Calculated properties

amorphous InGaZnO4 (cooled at 270 K/ps), Ga atom (bonded to 4 O; 3.63 Å from the defect) at an O vacancy holding two H (charge 0; as two H on metals; the missing O was bonded to 3 Zn; nearest metals Zn at 1.6 Å, Zn at 2.1 Å, Zn at 2.3 Å, Zn at 3.1 Å and In at 3.7 Å) by LAK on r²SCAN geometries (remark: such values missed their lab check; a learned potential made the glass; the sign means little, as η is near 1) => C_Q(⁷¹Ga) 13.1 MHz
the (1 1 10)[1-10] symmetric tilt grain boundary in C11b WSi2 by r²SCAN + Landauer transport (remark: this method missed its lab check on pure metals' clean boundaries; sensitive to the cell, as the crystal has few channels; may not be converged) => AR 8.83 fΩ m², mean probability of electron backscattering at the interface 56.7 %, G/A (Landauer) 0.06419 ×10¹⁵ S/m²
H-terminated GaN(0001), reaction H* + H* → H2(g) (recombinative desorption) at two neighbouring top atoms (Sc-H and Ga-H), H on 3 of every 4 surface atoms, 1.05 nm² slab cell by ωB97M-V//r²SCAN+rVV10 (remark: r2SCAN+rVV10 missed its lab check on barriers) => ΔE‡ 1.49 eV, reverse barrier from the adsorbed products 0.41 eV, maximum uphill energy along the full pathway through desorption, from any state to any later one 1.49 eV
reaction Mo(N(CH3)2)2N* + H* → Mo(N(CH3)2)N* + HN(CH3)2* on Mo/N-terminated β-Mo2N(001) by r²SCAN+rVV10//rev-vdW-DF2 (remark: the same calculation in rev-vdW-DF2 missed its lab check; the saddle is only one stage's, and another may be higher; DFT didn't follow the whole path) => E_a relative to separately adsorbed reactants 1.64 eV
gas-phase reaction ZrCl3(OSiMe3) → ZrCl3 + OSiMe3 by a collision-limit estimate on ωB97M-V//PBE0-D3(BJ) (remark: not checked against measurements) => log10 of the upper-bound first-order rate constant (s⁻¹) in the high-pressure limit at 200 °C -42.2, log10 of the upper-bound first-order rate constant (s⁻¹) in the high-pressure limit at 300 °C -31.4, log10 of the upper-bound first-order rate constant (s⁻¹) in the high-pressure limit at 400 °C -23.9
rhodium silicide (No. 62), B interstitial migration by RPBE on rescaled r²SCAN geometries (remark: not checked against measurements) => E_m along [100] (no ZPE) 0.85 eV, energy barrier for [100] diffusion with zero-point vibrational energy from r2SCAN 0.85 eV
gaseous RuHF3, name: trifluorohydridoruthenium by B2GP-PLYP-D3(BJ)//ωB97X-D3(BJ) (remark: not checked against measurements) => first VDE of the corresponding monoanion 4.07 eV
a-GaZnO (Ga:Zn = 1:5), O atom (bonded to 1 Ga and 2 Zn at 1.78 to 1.91 Å), defect-free quenched configuration #1 by DFT-r2SCAN (remark: such values missed their lab check; a learned potential made the glass) => C_Q (e²qQ/h) of ¹⁷O 4.41 MHz, EFG asymmetry parameter η 0.89
one Ir atom on free-standing monolayer 1H-MoSe2 with one Mo vacancy, where it lands, in a periodic sheet of 80 atoms by HSE06+rVV10 on r²SCAN+rVV10 geometries => HOMO level, with the atom-side vacuum level as zero -5.32 eV, energy of the lowest unoccupied state referenced to the atom-side vacuum level -4.44 eV
isolated slab of 6 cation layers cleaved from bulk brookite TiO₂ parallel to (100), each surface loses 1 O per 28 Å² cell and gains 2 F per O lost, hkl referred to a 9.2 × 5.4 × 5.1 Å cell by HSE06 on r²SCAN+rVV10 geometries (remark: not checked against measurements; the k-mesh can miss a band edge) => IP (average of both sides) 9.61 eV, E_vac − E_CBM averaged over both faces 5.66 eV, calculated energy gap (counting any surface states) 4.0 eV
Si₀.₅Ge₀.₅(100)-(2×1) bearing one H on each dimer atom, following adsorption of 4.9 HCl per square nanometre, surface area of 1.23 nm² per cell by rev-vdW-DF2//r²SCAN+rVV10 (remark: a rebuilt layer, which a real surface needn't reach; one random arrangement of the alloy; r2SCAN+rVV10 missed its lab check on level shifts) => shift of the vacuum level from the unmodified surface, relative to the potential deep in the slab 0.56 eV
atomic O adsorbed on α-cristobalite SiO2(101) with 4.9 single silanols per nm², coverage of 0.61 nm⁻² by r²SCAN+rVV10 (remark: at best metastable, as a reacted form is lower in r2SCAN+rVV10; a bond of the surface opens) => Bader net charge on the adsorbed molecule or its fragments -0.83 e, vacuum level shift upon adsorption -0.05 eV, adsorbate spin magnetic moment from Hirshfeld partitioning (absolute value) 0.00 μB
Cu2O(100) with 5.6 bridging OH per nm² (a model of copper's native oxide), reaction OH* + EtOH → OEt* + H2O (EtOH = ethanol), 1.43 nm² cell, gas at 10 Pa by transition-state theory on r²SCAN+rVV10 (remark: this method missed its lab check on sticking probabilities; a lower path may exist) => Arrhenius activation energy of the reaction from the adsorbed state at 250 °C 0.70 eV, log10 of the pre-exponential factor for the reaction from the adsorbed state in s⁻¹ at 250 °C 12.1, log10 of the forward rate constant from the adsorbed state (s⁻¹) at 250 °C 5.4, log10 of the back-reaction rate constant in s⁻¹ at 250 °C 6.0, log10 of the reaction probability per impingement at T = 250 °C -4.7
AlN(101̄0) with one NH₂ on each surface Al atom and one H on each surface N atom by HSE06 ΔSCF on r²SCAN+rVV10 geometries (remark: its lab check passed, but had no case like this; its calibration, in a metal, may not carry over) => Al 2p3/2 core-level binding energy of an interior atom about 6 Å below the surface (relative to vacuum, calibrated against one experimental peak) 77.36 eV
alpha-gallium nitride, Ca-on-Ga substitution next to a Li-on-Ga substitution, charge -2, Cs symmetry, local vibrational mode: the 3rd highest of 5 found about its light atoms, in a phonon gap by DFT-r2SCAN (remark: its lab check passed, but had no case like this; the defect has a further local mode, which wasn't calculated; further local modes may be missing) => isotope shift Δω of the harmonic mode frequency for the ⁶Li defect relative to the ⁷Li defect 6.6 cm⁻¹
monolayer GaSe-type AlS on a polar monolayer of α-In2Se3, 2×2 on √3×√3 cells, rotated by 30°, the polar layer strained to fit, as the polar layer's dipole switches from away from GaSe-type AlS to toward it by HSE06 on r²SCAN+rVV10 geometries (remark: not checked against measurements) => change in the conduction band offset (GaSe-type AlS's edge minus the polar layer's) -1.319 eV, change in the mean electrostatic potential at GaSe-type AlS's atoms relative to the polar layer's 1.322 V
reactant complex of the gas-phase oxidative addition Ru(tmm)(CO)2 + CH4 → RuH(CH3)(tmm)(CO)2, singlet; tmm: trimethylenemethane by ωB97X-D3(BJ) => length of the C–H bond that is cleaved in the reaction 1.13 Å, bond order (Mayer) of the C–H bond broken on going from reactants to products 0.86, r_Ru–C (bond formed during the reaction) 2.66 Å, MBO of the Ru–C bond that forms in the reaction 0.20, r_Ru–H (bond formed during the reaction) 1.98 Å, MBO of the Ru–H bond that forms in the reaction 0.13
the reaction Ru(cymene)(chd)* → Ru(cyclo[CH2CHCHCHCHCH])(cymene)* + H* on Ru(0001) precovered with 5.0 H per nm², 1.59 nm² cell, chd: 1,3-cyclohexadiene, cymene: p-cymene by optB88-vdW//rev-vdW-DF2 (remark: the same calculation in rev-vdW-DF2 missed its lab check on clean surfaces' barriers; the search may have missed a lower arrangement of the layer; any barrier to entering the layer is left out) => transition-state energy referenced to the vapor-phase reactant -0.91 eV
bare TiN(100), inhibitor layer of CF3COOH (bound by CF3COOH → C2O2F3* + ½ H2), 1.78 nm² cell by r²SCAN+rVV10 (remark: this method missed its lab check on layers' densities and losses) => ΔE_rxn per added molecule, 3.9 → 4.5 nm⁻² -2.62 eV, ΔE_rxn per added molecule, 4.5 → 5 nm⁻² -2.58 eV, ΔE_rxn per added molecule, 5 → 5.6 nm⁻² -2.07 eV, ΔE_rxn per added molecule, 5.6 → 6.2 nm⁻² 1.37 eV
WC-type WC (404̄1) twin boundary by DFT-PBEsol (remark: not checked against measurements; a lower structure may exist) => ideal work of separation 4.95 J/m²
monoclinic zirconia (No. 14), Ga-on-Zr substitution, charge -1, atom: Zr with 7 O at 2.06 to 2.30 Å, 3.5 Å from the defect by PBEsol ΔSCF on r²SCAN geometries (remark: such values missed their lab check, which had only other elements) => Zr 3d binding energy shift with respect to the pristine bulk -0.35 eV
reaction MoCl₅(g) + 13/2 SiHCl₃(g) → MoSi₂(s) + 9/2 SiCl₄(g) + 13/2 HCl(g) by rev-vdW-DF2 (remark: this method missed its lab check, putting depositions too far uphill) => reaction energy from total electronic energies 0.38 eV, free energy change of the reaction at 200 °C, 1 bar of each gas -1.34 eV, free energy change of the reaction at 300 °C, 1 bar of each gas -1.67 eV, free energy change of the reaction at 400 °C, 1 bar of each gas -2.01 eV
fluorinated monoclinic HfO2(001), with 7.6 bridging F per nm², etch step *HfF2 + *O + HF(g) + HF(g) → *HfF2-F + *O-H + HF(g) (HF splitting its H-F bond over HfF2 and O, with a second HF as the proton's relay), surface area of 1.06 nm² per cell by rev-vdW-DF2//r²SCAN+rVV10 (remark: not checked against measurements; the surface is metastable, as it has a lower form) => pre-reaction coadsorption energy of both molecules, negative when bound -1.36 eV, reaction energy ΔE = E(separated products) − E(separated reactants) -1.43 eV, reaction energy from the separated reactants to the adsorbed products, before desorption -1.99 eV, product desorption energy 0.56 eV
the reaction TiCp2* + H* → Ti(Cp)* + CpH* on Si-terminated C54-TiSi2(111) by rev-vdW-DF2 (remark: this method missed its lab check; the saddle is only one stage's, and another may be higher; DFT didn't follow the whole path) => E_a relative to separately adsorbed reactants 1.44 eV